Computed values

crystal  system  method  remark  lower bound on log10 of the uptake rate on hydrogen-terminated silicon relative to SiO₂ at 150 °C  lower bound on log10 of the uptake rate on hydrogen-terminated silicon relative to SiO₂ at 250 °C  lower bound on log10 of the uptake rate on hydrogen-terminated silicon relative to SiO₂ at 350 °C  upper limit of log10 selectivity (ratio of uptake rates) for H-terminated Si over SiO₂ at 150 °C  upper limit of log10 selectivity (ratio of uptake rates) for H-terminated Si over SiO₂ at 250 °C  upper limit of log10 selectivity (ratio of uptake rates) for H-terminated Si over SiO₂ at 350 °C
Si(100)-(2×1), with one H on each dimer atom versus amorphous SiO2 with 4.1 OH per nm²  initial uptake of tetraisopropoxohafnium with no inhibitor, precursor at 10 Pa  transition-state theory on optB88-vdW//r2SCAN+rVV10 (no better than guessing on published processes)  r2SCAN+rVV10 missed its lab check on sticking probabilities; first steps on ideal surfaces, not a film's selectivity; one patch of a glass that a learned potential made; the limits are for a further step that takes 1 s or no time; the slab has a lower form; this approach missed its lab check on selectivity  -10.3  -9.5  -8.9  -7.4  -7.4  -7.4